{"compound": "O3-type CrKO₂", "system": "temp. 300 K", "method": "r2SCAN+U", "κ_lat (a axis) [W/(m·K)]": 28, "phonon thermal conductivity along b [W/(m·K)]": 28, "lattice thermal conductivity along the c axis [W/(m·K)]": 14}